Simulation summary

trigonal Cu3 Pt2 Rh1 Te6 (P-31m) | r2SCAN+D4 | crystal density 9.38 g/cm³ | formation energy ΔE_cp relative to the most competing phases 203 meV/atom | N(E_F) 0.34 per eV per atom